When rhombohedral intermetallic Ag5In in #155 is calculated with r²SCAN, the E_f is 0.0 eV per atom. We ran rMS-RPBEl on Pb_Ru (site 2 of 3) in rhombohedral bismuth ruthenium oxide (BiRu3O6) in #146 (site fraction 1/9) (remark: doubtful: it includes the strain energy of another functional's geometry) and found that its ΔE_sub is 0.0 eV.